First-principles data

zinc-blende InP [F-43m], Si on In's site next to a vacancy of P, charge +1, spin 1/2, about Cs symmetry, nucleus: P with 1 Si at 2.28 Å and 3 In at 2.61 to 2.62 Å, 2.28 Å from the atom with the most spin, mean of 3 alike
functional: HSE
remark: the isotropic part lacks core polarization
isotropic ³¹P hyperfine coupling a: 66.4 MHz
axial ³¹P hyperfine coupling b (A∥ = a + 2b): 18.2 MHz

a-InGaZnO (In:Ga:Zn = 1:3:2), O atom (bonded to 1 Ga and 2 Zn at 1.85 to 1.91 Å), non-defective cell, melt-quench realization 6
functional: LAK on r2SCAN geometries
remark: such values missed their lab check; a learned potential made the glass
quadrupole coupling C_Q of ¹⁷O: -3.36 MHz

amorphous In-Ga-O with In:Ga = 1:5, Ga atom (bonded to 5 O; to 4 O without the defect; 3.91 Å from the defect) at interstitial H (charge -1; as a hydroxyl; nearest metals Ga at 2.5 Å, In at 2.7 Å, Ga at 2.7 Å, Ga at 2.9 Å and Ga at 2.9 Å)
functional: LAK on r2SCAN geometries
remark: such values missed their lab check; a learned potential made the glass; metals trap two of the electrons, and in HSE06 such forms are almost never as stable as charge +1; the sign means little, as η is near 1
quadrupole coupling C_Q of ⁷¹Ga: -18.0 MHz

AlN(0001), with NH2 on three in four of the top Al atoms and NH3 on the rest, one impact of a neutral 25 eV Ar atom, incident along the normal, on a line that passes 0.88 Å from H 0.5 Å above the top and 0.77 Å from H 0.3 Å above the top, slab at 0 K
functional: r2SCAN molecular dynamics
remark: one trajectory, not a mean
greatest depth of the Ar (below the host's highest atom, negative above it): -0.75 Å
closest approach of the projectile to any Al atom: 3.11 Å
closest approach of the projectile to any H atom: 1.65 Å
closest approach of the projectile to any N atom: 1.73 Å

amorphous In-Zn oxide (In:Zn = 1:2), O atom (bonded to 1 In and 3 Zn; 3.35 Å from the defect) at interstitial H (charge +1; as a hydroxyl; nearest metals Zn at 2.4 Å, Zn at 2.4 Å, Zn at 2.5 Å, Zn at 2.6 Å and In at 2.8 Å)
functional: r²SCAN
remark: not checked against measurements; a learned potential made the glass; without the cell's charged background, about 0.2 eV higher per unit of positive charge; with the core hole its sign may differ
initial-state O 1s binding-energy shift (relative to its element's mean in the defect-free film): 0.01 eV
initial-state O 1s binding-energy shift (relative to the same atom without the defect): 0.04 eV

amorphous Ga-Zn-O with Ga:Zn = 2:1, Ga atom (bonded to 4 O; 3.19 Å from the defect) at an O vacancy holding one H (charge +1; as H on metal; the missing O was bonded to 2 Ga and 1 Zn; nearest metals Ga at 1.9 Å, Zn at 2.0 Å, Ga at 2.5 Å, Ga at 2.5 Å and Zn at 3.5 Å)
functional: r²SCAN
remark: not checked against measurements; a learned potential made the glass; includes a lasting rearrangement of the glass; without the cell's charged background, about 0.2 eV higher per unit of positive charge; with the core hole its sign may differ
initial-state Ga 1s binding-energy shift (relative to its element's mean in the defect-free film): 0.24 eV
initial-state Ga 1s binding-energy shift (relative to the same atom without the defect): 0.10 eV

hydroxylated bixbyite In2O3(111), with 3.4 bridging OH per nm², N atom (in C8H25HfN4; bonded to 2 C and Hf; one of 2 alike) of reacted Hf(NMe2)4 (turned into C8H25HfN4 (with H from the slab, on In and O)), coverage 0.56 per nm²
functional: r2SCAN+rVV10
remark: other products may be lower
bond length N-C: 1.45 Å
bond length N-Hf: 2.11 Å
height above the adsorbate-free surface's top heavy atom: 3.1 Å

SiO<sub>2</sub>(101) (α-cristobalite, 4.9 single silanols/nm²), band of the Si-O stretch of OH bonded to Si (mixed with the motion of the slab's own bonds; 4 modes per cell) at the reacting site after the step B-O-H* + HfCl4 → B-O-HfCl3* + HCl (earlier: BCl3 binds at O-H and loses Cl as HCl, then H2O replaces the grafted group's Cl with OH, releasing HCl (twice)), lateral cell size 1.6 nm²
functional: r2SCAN+rVV10
remark: not checked against measurements; the product may have lower forms
infrared intensity (per cell, field normal to the surface): 150 km/mol

amorphous InGaZnO<sub>4</sub>, In atom (bonded to 5 O; 3.02 Å from the defect) at an O vacancy holding one H (charge -1; as H on metal; the missing O was bonded to 3 In; nearest metals In at 1.7 Å, In at 1.8 Å, In at 2.2 Å, Zn at 3.1 Å and In at 3.2 Å)
functional: LAK on r2SCAN geometries
remark: such values missed their lab check, which had only other elements; a learned potential made the glass; it may ionize in a larger cell; metals trap two of the electrons, and in HSE06 such forms are almost never as stable as charge +1
quadrupole coupling C_Q of ¹¹⁵In: 309 MHz

SiH3SiHSiH3 adsorbed on Ru/Si-terminated CsCl-type RuSi(110) precovered with 6.2 CO per nm², simulation cell of 0.97 nm² in the surface plane
functional: optB88-vdW//rev-vdW-DF2
remark: the same calculation in rev-vdW-DF2 missed its lab check on clean surfaces; an adsorbed state may be short-lived
formation energy (against SiH4(g) and H2(g)): -0.87 eV

the aqueous oxidation of the Si-Ge bond of SiH2(GeH3)-GeH3 (a cluster model of SiGe) by HO2⁻, 2 further explicit waters, etchant at 1 mol/L, an alternative to the lowest path found, multistep oxidation
functional: r2SCAN-D4/SMD//B3LYP-D4
remark: this method missed its lab check; rough, as a constrained structure stands in for a saddle; ωB97M-V's barriers for Ge and SiGe are far above those from measured etch rates
Gibbs energy barrier at 25 °C (largest rise from the reactants or any minimum reached first): 45.2 kJ/mol

IrF<sub>6</sub>* → IrF<sub>5</sub>* + F* on Ir(111) already carrying 15.5 × 10¹⁴ Zn adatoms/cm², simulation cell of 1.03 nm² in the surface plane
functional: RPBE//rev-vdW-DF2
remark: it binds differently on the clean surface
energy of the transition state less that on the clean surface, both relative to the gas: -1.25 eV

Co [Fm-3m, No. 225], Ti-Ti pair (Ti on Co's site), 108 atoms in the defect-free supercell
functional: RPBE on rescaled r2SCAN geometries
remark: the same calculation in r2SCAN missed its lab check on indium's pairs in Cu and Ag
binding energy (of the most stable configuration found, positive if they attract): 0.064 eV

vacant O site with 2 N occupying 2 adjacent O sites, near the amorphous HfO<sub>2</sub>/amorphous In<sub>2</sub>O<sub>3</sub> interface, in the amorphous In<sub>2</sub>O<sub>3</sub>, 0.6 Å away from interface 1
functional: r²SCAN
remark: one site in one model; the glass itself may hold the carrier; the defect moves or rebonds away from this site; includes a wider rearrangement of the stack; an unsure charge correction; the same calculation in HSE06 missed its lab check
transition level above valence band of amorphous In2O3 (+6/+3): 0.90 eV

amorphous Ga-Zn-O with Ga:Zn = 1:5, Zn atom (bonded to 4 O; 2.47 Å from the defect) at an O vacancy holding two H (charge +2; as one H on metal and a hydroxyl; the missing O was bonded to 4 Zn; nearest metals Zn at 1.9 Å, Zn at 2.0 Å, Zn at 2.4 Å, Zn at 2.7 Å and Zn at 3.5 Å)
functional: LAK on r2SCAN geometries
remark: such values missed their lab check; a learned potential made the glass
quadrupole coupling C_Q of ⁶⁷Zn: 29.3 MHz

α-Al<sub>2</sub>O<sub>3</sub>, gallium–zinc complex (Ga<sub>Al</sub>–Zn<sub>Al</sub>), charge 0, spin 1/2, about C1 symmetry, nucleus: O with 4 Al at 1.87 to 2.01 Å, 2.52 Å from the atom with the most spin
functional: DD-PBE0 on HSE06 geometries
remark: HSE06, which gave the structure, may spread the hole too far
isotropic ¹⁷O hyperfine coupling a: -16.4 MHz
axial ¹⁷O hyperfine coupling b (A∥ = a + 2b): -17.7 MHz
quadrupole coupling eQVzz/h of ¹⁷O: -1.11 MHz
net spin on the atom (in its Voronoi cell): 0.099 electrons

h-BN [P6<sub>3</sub>/mmc, No. 194], beryllium–oxygen complex (Be<sub>B</sub>–O<sub>N</sub>), at the measured lattice, charge 0, atom: O with 2 B at 1.44 Å and 1 Be at 1.58 Å, part of the defect
functional: r2SCAN ΔSCF
remark: such values missed their lab check
core-level O 1s binding-energy shift (relative to O on N's site at charge +1): -2.02 eV
initial-state part of the O 1s shift (relative to O on N's site at charge +1): -2.24 eV
final-state (screening) part of the O 1s shift (relative to O on N's site at charge +1): 0.22 eV

antipolar Pbca phase of ZrO<sub>2</sub> with 3.12% cation-site Sc and 1.56% anion-site Cl substitution, zero pressure, one Zr<sub>31</sub>ScO<sub>63</sub>Cl SQS
functional: GGA-PBEsol
remark: not checked against measurements
energy relative to the polar Pca21 phase: -12.2 meV per formula unit

Pt(CH<sub>3</sub>)<sub>2</sub>(cod)(g) + TiCl<sub>4</sub>(g) → Pt(CH<sub>3</sub>)(cod)Cl(g) + Ti(CH<sub>3</sub>)Cl<sub>3</sub>(g), cod: 1,5-cyclooctadiene
functional: ωB97M-V//ωB97X-D3(BJ)
Eckart tunneling factor at the highest transition state (100 °C): 1
Eckart tunneling factor at the highest transition state (200 °C): 1
Eckart tunneling factor at the highest transition state (300 °C): 1
Eckart tunneling factor at the highest transition state (400 °C): 1

pristine tungsten (110) substrate, Si atom (bonded to N and 3 C) of intact adsorbed trimethyl(pyrrolidino)silane, surface coverage 0.88 nm⁻²
functional: r2SCAN+rVV10
bond length Si-N: 1.82 Å
shortest bond length Si-C: 1.86 Å
longest bond length Si-C: 1.88 Å
height above the adsorbate-free surface's top heavy atom: 3.6 Å

a-La<sub>2</sub>Si<sub>2</sub>O<sub>7</sub>, one H2 molecule, at one cell's bottleneck, in a ring of 2 La, 3 Si and 5 O atoms, centred 1.76 Å from the nearest atom of the undisturbed glass, closest contact H to O 1.96 Å
functional: transition-state theory on r2SCAN+rVV10
remark: not checked against measurements; a learned potential made the glass; a structure isn't fully relaxed; the top is approximate, as no saddle converged; uncertain by an order of magnitude or more; a real film may be far more permeable
log10 of the permeability in mol/(m s Pa) (that cell's, dilute gas, 25 °C): -31.5
log10 of the permeability in mol/(m s Pa) (that cell's, dilute gas, 200 °C): -24.8
log10 of the permeability in mol/(m s Pa) (that cell's, dilute gas, 400 °C): -21.3
log10 of the permeability in mol/(m s Pa) (that cell's, dilute gas, 900 °C): -17.7

C2/m β-Ga<sub>2</sub>O<sub>3</sub> with 4.17% Te-for-Ga substitution (1.6×10²¹ dopants per cm³), charge-neutral periodic doping, site bonded to 6 oxygen atoms, cell fixed to the undoped r2SCAN lattice, dopant site symmetry m, no spin-orbit interaction
functional: LAK on r2SCAN geometries
remark: not checked against measurements; another form is close in energy, and other methods may prefer it
mean energy of the majority-spin Te p level in the conduction band (above the valence band edge): 5.81 eV
bottom of the majority-spin Te p level in the conduction band (above the valence band edge): 5.40 eV
top of the majority-spin Te p level in the conduction band (above the valence band edge): 6.51 eV
filling of the majority-spin Te p level in the conduction band: 0.0 %
share on Te of the majority-spin Te p level in the conduction band: 36 %

surface decomposition of AlH(CH<sub>3</sub>)<sub>2</sub>* to Al(CH<sub>3</sub>)<sub>2</sub>* + H* on the Al termination of Ni<sub>2</sub>Al<sub>3</sub>(10-11)
functional: harmonic transition-state theory on optB88-vdW//rev-vdW-DF2
remark: the same calculation in rev-vdW-DF2 missed its lab check on barriers
log10 of the forward rate constant in s⁻¹ (200 °C): 5.6
log10 of the forward rate constant in s⁻¹ (300 °C): 6.7
log10 of the forward rate constant in s⁻¹ (400 °C): 7.5
log10 of the backward rate constant in s⁻¹ (300 °C, per site at unit coverages): 8.1
log10 of the reaction probability per collision from the gas (300 °C): 0.0

OH-terminated m-HfO<sub>2</sub>(001) (7.6 bridging OH nm⁻²), Hf atom (in C11H24HfN3; bonded to 3 N and 5 C, and to O of the surface) of reacted HfCp(NMe2)3 (turned into C11H24HfN3 (with H from the slab, on Hf and O)), surface coverage 0.95 nm⁻²
functional: HSE06 ΔSCF on r2SCAN+rVV10 geometries
remark: its lab check passed, but had no case like this; its calibration, in a metal, may not carry over; other products may be lower; less sure for a transition metal in a compound
core-level Hf 4f7/2 binding energy (from the vacuum level of the adsorbate-free surface, calibrated to one measured line): 21.82 eV